Simulation summary

Formula  System  Theory  Shortest Al-Cu contact [Å]  Bader charge of the Al solute [e]  Expansion normal to the boundary relative to the clean boundary [Å]
Al at the Σ17 (410)[001] symmetric tilt grain boundary in fcc Cu  Cu-site substitution, solute areal density 3.79 nm⁻²  DFT (r2SCAN)  2.60  1.34  0.04